Simulation summary

When rhombohedral BiLu$_2$PO$_6$ (R3m, No. 160) is calculated with r2SCAN meta-GGA (remark: doubtful), the hole effective mass m$_h$* harmonically averaged over directions is 5.917 m_0.
We ran DFT-LDA on tetragonal SnGaNaO$_4$ (I$\bar{4}$, No. 82) and found that its hole effective mass m$_h$* harmonically averaged over directions is 1.037 m_0.
We ran revTPSS on BaPdH6 (R-3m) and found that its hole effective mass m$_h$* harmonically averaged over directions is 0.508 m_0.
When YInSe2 (R-3m) is calculated with r2SCAN meta-GGA, the hole effective mass m$_h$* harmonically averaged over directions is 0.231 m_0.
When Ga4AlAs4N (P1) is calculated with HSE06 hybrid DFT, the hole effective mass m$_h$* harmonically averaged over directions is 0.218 m_0.
We ran r2SCAN meta-GGA on tetragonal GaZn$_2$PN$_4$ (I$\bar{4}$, No. 82) and found that its hole effective mass m$_h$* harmonically averaged over directions is 1.002 m_0.
We ran DFT (PBEsol) on LiZn2AlO4 (I-42m) and found that its hole effective mass m$_h$* harmonically averaged over directions is 0.967 m_0, its Hill shear modulus is 47.02 GPa, its Hill-averaged Young's modulus is 124.9 GPa, its c$_{11}$ is 151.4 GPa and its c$_{12}$ is 96.86 GPa.
When Cs4BeSb2 (R-3m) is calculated with DFT (PBEsol), the hole effective mass m$_h$* harmonically averaged over directions is 1.139 m_0, the Hill shear modulus is 4.90 GPa, the Hill-averaged Young's modulus is 12.91 GPa, the c$_{11}$ is 18.95 GPa and the c$_{12}$ is 9.16 GPa.
We ran rVV10 on monoclinic VSi$_2$I$_6$ (C2/m, No. 12) and found that its hole effective mass m$_h$* harmonically averaged over directions is 1.135 m_0, its Hill shear modulus is 11.45 GPa, its Hill-averaged Young's modulus is 29.08 GPa, its largest atomic spin magnetic moment is 2.719 μ_B and its ν$_H$ is 0.270.
When tetragonal VLi$_2$NaO$_4$ (I$\bar{4}$2m, No. 121) is calculated with MS2, the hole effective mass m$_h$* harmonically averaged over directions is 3.143 m_0.
When triclinic Al$_4$Sr$_6$As$_5$P$_3$ (P1, No. 1) is calculated with r2SCAN+D3(BJ)-ATM, the hole effective mass m$_h$* harmonically averaged over directions is 0.361 m_0.
We ran DFT (PBEsol) on tetragonal lithium gallium telluride (P$\bar{4}$m2, No. 115) (remark: doubtful) and found that its hole effective mass m$_h$* harmonically averaged over directions is 0.302 m_0.